- trigonal CsF₆RbSn [P312, trigonal]: r²SCAN conduction-band effective mass 0.67 mₑ
- cubic GeO₅Pb₃ [P4̄3m, cubic]: LDA conduction-band effective mass 0.22 mₑ
- tetragonal CsNa₂O₄P [I4̄2m, tetragonal]: optB88-vdW conduction-band effective mass 0.44 mₑ
- monoclinic FeP₄Ru [P2/m, monoclinic], -1% (001) biaxial strain: HSE06 conduction-band effective mass 0.72 mₑ
- rhombohedral Rh₄S₃Sb₄Se [R3, rhombohedral]: HSE06 conduction-band effective mass 1.61 mₑ
- trigonal Mg₃Pb₃SSe₅ [P3m1, trigonal]: HSE06 conduction-band effective mass 0.36 mₑ
- monoclinic C₂H₆Zn [P2₁/c, monoclinic], P = 2 GPa: r2SCAN+D4 conduction-band effective mass 0.94 mₑ
- wurtzite-stannite copper cadmium germanium sulfide [Pmn2₁, orthorhombic]: HLE17 conduction-band effective mass 0.23 mₑ